Simulation summary

## Mg2FeTi3N6 (C2/m), (30-1) surface, slab: large
r2SCAN results
ΔE_H* (r2SCAN): -0.44 eV
r2SCAN-calculated adsorption energy E$_{ads}$ for OH: -0.40 eV
r2SCAN adsorption energy of H relative to that of OH: -0.04 eV